YNbSn [#129], (100) facet, 6.2 Å film; r2SCAN+rVV10 (remark: doubtful); density of states within about 0.2 eV of the Fermi energy: 1.166 states/eV per atom
Ti4Cu3O12 [#204], neutral copper vacancy, 38-atom cell, from the pure elements; OFR2 (remark: doubtful: it includes the strain energy of another functional's geometry); formation energy E_f: 3.09 eV
Pt2Cu [Cmcm], (100) surface, 5.6 Å film; HSE06 (remark: doubtful: it includes the strain energy of another functional's geometry); specific surface energy: 1.92 J/m2
Ga2Al3Sb5 [#8]; HSE06; formation energy per atom: -0.27 eV/atom